tetragonal Cu4ScTi (space group P4/mmm) / DFT-r2SCAN / density 6.88 g/cm³ / energy above competing phases 15 meV/atom / cohesive energy 4.23 eV/atom / states at Fermi level 0.26 per eV per atom
tetragonal Be2Si2Sm (space group I4/mmm) / DFT-r2SCAN / density 4.90 g/cm³ / energy above competing phases 105 meV/atom / states at Fermi level 0.35 per eV per atom
NaMgAlF6 (space group P-6c2) / DFT-r2SCAN / density 2.87 g/cm³ / energy above competing phases 18 meV/atom / cohesive energy 4.97 eV/atom
K2Ni3S2 (space group R-3m) / DFT-PBE / density 3.13 g/cm³ / energy above competing phases 101 meV/atom / cohesive energy 3.68 eV/atom / states at Fermi level 0.55 per eV per atom